First-principles data

Q: What does PBE give for LaCo2BO6 [R32]?
A: The ρ$_{calc}$ is 5.713 g/cc, the mean distance to the closest neighbouring atom is 1.740 Å, the a is 5.040 Å and the mean distance d$_{avg}$ of the 6 nearest atoms from the Co site is 2.038 Å.

Task: estimate the PBE+D3(BJ) result for trigonal TiS$_{2}$ [P-3m1, #164].
Answer: ρ$_{calc}$ 3.456 g/cc, mean distance to the closest neighbouring atom 2.408 Å, a 3.356 Å, lattice parameter c 5.516 Å and mean distance d$_{avg}$ of the 6 nearest atoms from the Ti site 2.408 Å
When it is measured, the density is 3.22 g/cm³ (hexagonal) and a = 3.407, c = 5.695 Å (CdI2 type, single crystal, X-ray diffraction).